First-principles data

Compound & Space group & Method & max. Γ phonon freq. (computed cell) [1/cm] \\
\hline
SbGa3Se4TeS & Cm & DFT (PBEsol) & 329.0 \\